{"compound": "freestanding (111)-oriented HfO2 thin film 2 cation layers thick, cut from the ferroelectric orthorhombic Pca2_1 phase", "system": "polarization along c, H2O adsorbed on both sides, 4 per side per 45 Å² surface cell", "method": "r²SCAN+rVV10", "remark": "not checked against measurements; includes the effect of the field from its faces' net charge", "excess stress per surface in the direction of the 7.11 Å cell edge (positive values tensile) [N/m]": -0.57, "half the slab's total excess 2D stress perpendicular to the 7.11 Å lattice vector (tensile positive) [N/m]": 0.11, "magnitude of the excess shear force per unit length per face along the 7.11 Å cell edge [N/m]": 0.34}